Computed values

Q: What does PET-OMAD-S (machine-learned potential) give for BaSr₄Ca (space group Amm2, No. 38)?
A: The compression modulus is 12 GPa.

Task: estimate the EAM (force field) result for Co₂Ni₃Cu₂ (space group I4mm, No. 107).
Answer: compression modulus 152 GPa

Task: estimate the PET-OMAD-S (machine-learned potential) result for Hf2TaGe6 (space group C222).
Answer: compression modulus 131 GPa

Q: What does PET-OMAD-S (machine-learned potential) give for Cu₄Si₂TeSe₅ (space group P1, No. 1)?
A: The compression modulus is 69 GPa.

Q: What does PBEsol give for LaGaAl2O6 (space group P-1)?
A: The compression modulus is 136 GPa.

Q: What does SevenNet-l3i5+D3(BJ) (machine-learned potential) give for CdGeO3 (space group R-3c)?
A: The compression modulus is 192 GPa.

Task: estimate the MACE-MPA-0 (machine-learned potential) result for Zr₃Ni₄Si₄ (space group Immm, No. 71).
Answer: compression modulus 168 GPa

Task: estimate the PBEsol result for SrLaGa₂ (space group P2₁/m, No. 11).
Answer: compression modulus 39 GPa

Q: What does rVV10 give for TaSn₂PtSe₈ (space group P3m1, No. 156)?
A: The compression modulus is 40 GPa.

Task: estimate the SevenNet-l3i5 (machine-learned potential) result for FePdP (space group P4/nmm, No. 129).
Answer: compression modulus 223 GPa

Q: What does PET-OMAD-S (machine-learned potential) give for NaPb₄B₃N₆ (space group Im3̄m, No. 229)?
A: The compression modulus is 77 GPa.

Task: estimate the r2SCAN+rVV10 result for VSnSe₄ (space group P1̄, No. 2).
Answer: compression modulus 35 GPa

Task: estimate the PBEsol result for BaGa₅ (space group P6/mmm, No. 191).
Answer: compression modulus 47 GPa

Q: What does PET-OMat-S (machine-learned potential) give for Ta₃NbC (space group C2/m, No. 12)?
A: The compression modulus is 204 GPa.

Task: estimate the PBEsol+D3 result for RbLiH₂Cl₄ (space group I222, No. 23).
Answer: compression modulus 17 GPa

Q: What does PBEsol give for Sc2SbS (space group R3m)?
A: The compression modulus is 85 GPa.

Q: What does MACE-MPA-0 (machine-learned potential) give for TaNbC₂ (space group P4/nmm, No. 129)?
A: The compression modulus is 355 GPa.

Q: What does MACE-MPA-0 (machine-learned potential) give for WTiSi₂ (space group Pmn2₁, No. 31) (remark: doubtful: it relaxed to a cell whose proportions differ from the given one's by over 8%)?
A: The compression modulus is 173 GPa.

Task: estimate the SevenNet-0 (machine-learned potential) result for Fe₄NiPt₅Cu₂ (space group I4/mmm, No. 139).
Answer: compression modulus 188 GPa

Q: What does MACE-MPA-0 (machine-learned potential) give for Ti₂WCr₃ (space group P4/mmm, No. 123)?
A: The compression modulus is 193 GPa.

Q: What does PET-OMat-S (machine-learned potential) give for Ta₄CoRu₇Al₄ (space group P4̄3m, No. 215)?
A: The compression modulus is 226 GPa.

Task: estimate the PET-OMAD-S+D3(BJ) (machine-learned potential) result for HfZr₂S₃Se₃ (space group R3, No. 146).
Answer: compression modulus 46 GPa

Q: What does HSE06+D3(BJ) give for In₇GaTe₄Se₄ (space group Pm, No. 6)?
A: The compression modulus is 31 GPa.

Q: What does PET-OMat-S (machine-learned potential) give for W₅MoNi₂ (space group P4̄m2, No. 115)?
A: The compression modulus is 268 GPa.